Calculated properties

- first-formed intermediate en route to Si-N bond rupture when H₃PO₄ attacks SiF₃-NHSi(OH)₃ (a cluster representing silicon nitride) in water, 3 further explicit waters, etchant at 1 mol/L, associative path; at this point: adduct: B3LYP-D4/C-PCM r(Si–N_leaving) 1.714 Å, length of the new Si-O bond 1.833 Å, angle θ between the newly formed bond and the bond to the leaving group (LG) 89 deg
- wurtzite AlN (space group P63mc), Ge on Al's site next to interstitial N, charge +1, spin 1/2, about Cs symmetry, nucleus: N with 1 N at 1.34 Å, 1 Ge at 1.83 Å and 1 Al at 1.88 Å, part of the defect and with the most spin: HSE06 net p-electron spin within the atom's projector augmented-wave sphere 0.378 electrons
- the reaction SiH3CH3* → SiH2CH3* + H* on Co/Si-terminated CoSi(100) precovered with 13.7 Si per nm², 1.17 nm² cell: RPBE//rev-vdW-DF2 (remark: the reactant is unbound in this method, so this means little) activation energy (E$_{a}$) relative to the adsorbed reactant state 0.75 eV
- α-cristobalite SiO2(101) with 4.9 single silanols per nm², C atom (in a molecule with no bond to the surface; bonded to 2 H, N and C; one of 2 alike) of intact adsorbed HNEt2, coverage 0.61 per nm²: r2SCAN ΔSCF on r2SCAN+rVV10 geometries (remark: its lab check passed, but had no case like this; at best metastable, as a reacted form is lower) BE(C 1s) relative to E$_{vac}$ of the surface prior to adsorption (single-line experimental calibration) 291.43 eV